Computed values

Task: estimate the LDA result for Hf4SSe7 (P1).
Answer: theoretical gap between filled and empty levels 0.197 eV and theoretical widest gap near the Fermi level 0.249 eV